With LDA, we obtain for Tl2BaSe2O8 in No. 166 an electron band mass of 0.75 m0.